Simulation summary

crystal & space group & case & theory & hole eff. mass (directional harmonic avg.) [m_e] \\
\hline
Hf3S5Se & R3 & sheet, 3 layers & PBE+D3(BJ) & 0.253 \\